Computed values

* Pb₅S₃SeTe (Imm2, no. 44): MACE-MPA-0 (machine-learned potential) lowest optical phonon at the zone centre (negative if imaginary) -57.89 cm⁻¹
* CaMgAu₄In₂ (R-3m, no. 166): DFT-PBEsol lowest optical phonon at the zone centre (negative if imaginary) 38.55 cm⁻¹
* Ba₃Pt₇Ga₂ (C2/m, no. 12): MACE-MPA-0 (machine-learned potential) lowest optical phonon at the zone centre (negative if imaginary) 52.42 cm⁻¹
* Hg₃S₂Se (Cmc2₁, no. 36): PET-MAD-S 1.6 (machine-learned potential) lowest optical phonon at the zone centre (negative if imaginary) 20.06 cm⁻¹
* Ra₂SrPo₃ (P-3m1, no. 164): DFT-r2SCAN lowest optical phonon at the zone centre (negative if imaginary) 40.83 cm⁻¹
* Y₃Co₂Zn (P4/mmm, no. 123): DFT-PBEsol lowest optical phonon at the zone centre (negative if imaginary) 64.04 cm⁻¹
* Ba₃MoO₆ (C2/m, no. 12): PET-OMat-S (machine-learned potential) lowest optical phonon at the zone centre (negative if imaginary) 64.68 cm⁻¹
* MgNbRuAl (F-43m, no. 216): PET-MAD-S 1.6 (machine-learned potential) lowest optical phonon at the zone centre (negative if imaginary) 171.3 cm⁻¹
* RbScO₂ (I-42d, no. 122): DFT-PBEsol lowest optical phonon at the zone centre (negative if imaginary) 70.75 cm⁻¹
* SrCaNI (R-3m, no. 166): DFT-PBEsol lowest optical phonon at the zone centre (negative if imaginary) 49.01 cm⁻¹
* BaSeS (Cmcm, no. 63): rev-vdW-DF2 lowest optical phonon at the zone centre (negative if imaginary) -26.11 cm⁻¹
* MnCoO4 (C2/m): rVV10 (remark: doubtful) lowest optical phonon at the zone centre (negative if imaginary) 188.7 cm⁻¹
* Mn₂Fe₃Co₂ (C2/m, no. 12): MEAM (force field) lowest optical phonon at the zone centre (negative if imaginary) 64.33 cm⁻¹
* PtPd3Au2 (P4/mmm): EAM (force field) lowest optical phonon at the zone centre (negative if imaginary) 49.54 cm⁻¹
* CdZn₄Se₃Te₂ (Imm2, no. 44): Stillinger-Weber (force field) lowest optical phonon at the zone centre (negative if imaginary) 49.79 cm⁻¹
* TiW6 (R-3): PET-OMAD-S (machine-learned potential) lowest optical phonon at the zone centre (negative if imaginary) 126.9 cm⁻¹
* SrMg₂Rh (Cmcm, no. 63): DFT-PBEsol lowest optical phonon at the zone centre (negative if imaginary) 66.67 cm⁻¹
* In₅P₂AsSb₂ (Imm2, no. 44): PET-OMat-S (machine-learned potential) lowest optical phonon at the zone centre (negative if imaginary) 35.73 cm⁻¹
* KNa₂VSe₄ (I-42m, no. 121): DFT-PBEsol lowest optical phonon at the zone centre (negative if imaginary) 40.94 cm⁻¹
* AgSnBi (I4mm, no. 107): PET-OMAD-S (machine-learned potential) lowest optical phonon at the zone centre (negative if imaginary) 23.19 cm⁻¹
* Al₃As₂Sb (Pmn2₁, no. 31): DFT-PBEsol lowest optical phonon at the zone centre (negative if imaginary) 52.43 cm⁻¹
* Mg4ZnIn5 (P-1): DFT-PBEsol lowest optical phonon at the zone centre (negative if imaginary) 45.44 cm⁻¹
* Ba₂TiMnSe₆ (P-3m1, no. 164): SevenNet-0 (machine-learned potential) (remark: not the ground state) lowest optical phonon at the zone centre (negative if imaginary) 21.14 cm⁻¹
* Ti2CrZn (P4/mmm): DFT-PBEsol lowest optical phonon at the zone centre (negative if imaginary) 164.1 cm⁻¹